Simulation summary

* BaBi2O4 (R-3m), sheet, 2 layers: r2SCAN+D3(BJ) cleavage energy 0.3 J/m2
* 1T-titanium disulphide (P-3m1, trigonal), sheet, 3 layers: LDA cleavage energy 0.4 J/m2